{"compound": "low-cristobalite SiO2(101) (single-silanol coverage: 4.9 nm⁻²)", "system": "band of the Si-H stretch of SiH3 bonded to O (3 modes per cell) at the reacting site after the step O-H* + SiH3(NiPr2) → O-SiH3* + HNiPr2, 1.6 nm² per periodic cell", "method": "r2SCAN+rVV10", "remark": "such values missed their lab check in r2SCAN+rVV10; the product may have lower forms", "harmonic wavenumber (intensity-weighted mean) [cm-1]": 2225, "anharmonic wavenumber (Morse estimate) [cm-1]": 2148, "harmonic wavenumber with D in place of H [cm-1]": 1600}
{"compound": "adsorbate-free Si(001)-(2x1)", "system": "band of the antisymmetric Si-H stretch of SiH2 bonded to Ge and Si (one mode per cell) at the reacting site after the step Si2H6(g) → Si2H5* + H* (at neighbouring atoms of two dimers in one row (bare Si and bare Ge)), 2.4 nm² per periodic cell", "method": "DFT (PBEsol)", "remark": "the product may have lower forms", "harmonic wavenumber [cm-1]": 2147}
{"compound": "hydroxylated α-Al2O3(0001) (15.3 bridging OH/nm²)", "system": "band of the umbrella of CH3 bonded to O (mixed with the C-C stretch of CH bonded to two C; one mode per cell) at the reacting site after the step O-H* + Hf(MeCp)2Me(OMe) → O-Hf(MeCp)2(OMe)* + CH4, 1.4 nm² per periodic cell", "method": "rev-vdW-DF2", "remark": "such values missed their lab check in r2SCAN+rVV10; the product may have lower forms", "harmonic wavenumber [cm-1]": 1421}
{"compound": "beta-Si3N4", "space_group": "P63/m", "system": "Al on Si's site next to C on Si's site, charge 0, C1 symmetry, local vibrational mode: the 2nd highest of 3", "method": "r2SCAN meta-GGA", "harmonic wavenumber [cm-1]": 1227, "harmonic wavenumber (¹³C in place of ¹²C at the defect's C) [cm-1]": 1200, "harmonic wavenumber (¹⁵N in place of ¹⁴N at an N 1.39 Å from the defect's C) [cm-1]": 1221}
{"compound": "4H-SiC", "space_group": "P63mc", "system": "vanadium (V, which isn't a vacancy) on Si's site next to interstitial C, 4H polytype, charge -1, C3v symmetry, local vibrational mode: the only one, an asymmetric C-C-V stretch", "method": "HSE06 at r2SCAN's lattice", "harmonic wavenumber [cm-1]": 1585}